amorphous InGaZnO4 of low density (5.53 g/cm³), In atom (bonded to 6 O; to 5 O without the defect; 2.75 Å from the defect) at interstitial H (charge -1; as a hydroxyl; nearest metals Zn at 2.4 Å, Ga at 2.4 Å, Ga at 2.5 Å, Ga at 2.6 Å and In at 2.7 Å) by HSE06 on r2SCAN geometries (remark: such values missed their lab check, which had only other elements; a learned potential made the glass; metals trap two of the electrons, and in HSE06 such forms are almost never as stable as charge +1; includes a lasting rearrangement of the glass) -> ¹¹⁵In nuclear quadrupole coupling constant (C_Q) -220 MHz
reaction Co(CH2CHCH2)(CO)3(g) → Co(s) + 1/2 C2H4(g) + C2H2(g) + 3 CO(g) + 1/2 H2(g) by rev-vdW-DF2 (remark: this method missed its lab check, putting depositions too far uphill) -> ZPE-uncorrected reaction energy (electronic energies only) 4.89 eV, ΔG_rxn (200 °C, each gas at 1 bar) 1.76 eV, ΔG_rxn (300 °C, each gas at 1 bar) 1.19 eV, ΔG_rxn (400 °C, each gas at 1 bar) 0.62 eV